Computed values

AsI3 (R-3) by HSE06+D3 → magnetization M 0.00 μ_B/atom
inverse perovskite LiSrF3 by r2SCAN+rVV10 → magnetization M 0.00 μ_B/atom
SiSeS (I212121) by HSE06 → calculated E_g (direct) 3.49 eV
BaAl2 (P6/mmm) by GGA-PBE → volume per atom 31.5 Å³/atom
NaLaO2 (R-3m) by r²SCAN → magnetization M 0.00 μ_B/atom
Heusler Ni2ZrGa (Fm-3m), (111) surface, no spin by r²SCAN → E_surf 1.96 J/m^2
BaAuSn(010) (Imm2) by r²SCAN → E_surf 0.70 J/m^2
ScOs3B4 (Cmcm) by r²SCAN → density 12.82 g/cc, energy above the lowest-energy combination of other phases 27 meV per atom, E_coh 7.14 eV per atom, density of states at the Fermi level 0.20 per eV per atom
rhombohedral CsGeCl3 (R3m), start: r²SCAN by GW (G0W0 from r2SCAN) → calculated band gap 3.38 eV
Th8S7 (Fm-3m) by GGA-PBE → magnetization M 0.00 μ_B/atom
atom of gallium dislodged from its site in a GaAs lattice held at −2.5% strain by PBEsol with the dimer method → barrier height for the return path 0.383 eV
Ti2ZnN MAX phase, compare: structure by LDA → V_LDA 12.39 Å³/atom, E_f (LDA) -1.248 eV per atom